Calculated properties

CF3COOH adsorbed on bare monoclinic HfO2(-111), coverage 0.76 per nm², intact
functional: r2SCAN+rVV10
remark: at best metastable, as a reacted form is lower in r2SCAN+rVV10; a bond of the surface opens
shortest bond from adsorbate O to surface Hf: 2.05 Å
shortest bond from adsorbate C to surface O: 1.40 Å
shortest hydrogen bond (O-H···O, from the adsorbate's H to the acceptor): 1.81 Å
largest change in C-O bond length on adsorption: 0.138 Å
largest change in O-H bond length on adsorption: 0.026 Å
largest change in C-F bond length on adsorption: 0.014 Å